DFT results

Ni2TeSe3, two-dimensional (2D) nanosheet / GGA-PBEsol / D(E) averaged from about 0.4 eV below to about 0.4 eV above E_F 0.577 states/eV per atom
La3Au2 in Fmmm / r2SCAN+D3(BJ)-ATM / D(E) averaged from about 0.4 eV below to about 0.4 eV above E_F 0.957 states/eV per atom